Calculated properties

## Al3CuGe2Mg3 in P-62m, no. 189
DFT (r2SCAN) results
volume per atom: 17.2 Å^3/atom

## HfPdIn in P-62m, (10-10) surface, 6.6 Å film
hybrid DFT (HSE06) results
calculated band gap: 0.00 eV

## GeSi5VW2 in I4mm, no. 107
DFT (PBEsol) results
volume per atom: 13.3 Å^3/atom

## NbO6SnTa in Cm, no. 8, (010) surface plane, 7.7 Å slab
mBEEF results
electron affinity χ: 3.61 eV